Calculations on trigonal Al6 Cu3 Mn1 (P3m1) with MACE-MPA-0 (machine-learned potential) (remark: without LO-TO splitting) yield a highest zone-center phonon frequency of 333 cm⁻¹.

Calculations on monoclinic Hf1 Ni1 Si2 Ta1 (C2/m) with DFT-PBEsol (remark: without LO-TO splitting) yield a highest zone-center phonon frequency of 481 cm⁻¹.